r2SCAN meta-GGA run on monoclinic Ni₆TaTe₂ (C2/m), spin-paired calculation finished: volume per atom = 14.9 Å3/atom
r²SCAN+rVV10 run on Th4O7 (Fd-3m) finished: volume per atom = 15.8 Å3/atom
r2SCAN meta-GGA run on monoclinic Ba₁₅V₃₂Sb₂O₁₂₈Se₁₅ (Pm) finished: volume per atom = 14.1 Å3/atom
r2SCAN meta-GGA run on monoclinic Rh₂BiTe₃ (P2₁) finished: volume per atom = 23.3 Å3/atom